With HSE06 hybrid DFT, we obtain for Pt substituting for Al in alpha-Al2O3 (charge 0, spin 1/2, about C1 symmetry, nucleus: O with 3 Al at 1.87 to 2.04 Å and 1 Pt at 2.03 Å, 2.03 Å from the atom with the most spin) a ¹⁷O isotropic hyperfine coupling constant of -13.7 MHz, a ¹⁷O dipolar hyperfine coupling T (A∥ = a_iso + 2T) of -3.69 MHz, an oxygen-17 quadrupole coupling constant (QCC) of -4.33 MHz, an asymmetry parameter η of 0.74, a spin density integrated over the atom's Voronoi cell of 0.016 electrons and a s-orbital spin population in the atom's PAW sphere of 0.002 electrons.
Calculations on a complex of Al substituting for Hf and W substituting for Hf in monoclinic HfO2 (space group P21/c) (charge -2, spin 3/2, about C1 symmetry, nucleus: O with 3 Hf at 2.07 to 2.12 Å, 2.8 Å from the atom with the most spin) with DD-PBE0 on HSE06 geometries yield a ¹⁷O isotropic hyperfine coupling constant of -11.5 MHz, a ¹⁷O dipolar hyperfine coupling T (A∥ = a_iso + 2T) of -1.61 MHz, an oxygen-17 quadrupole coupling constant (QCC) of 1.93 MHz and a spin density integrated over the atom's Voronoi cell of 0.051 electrons.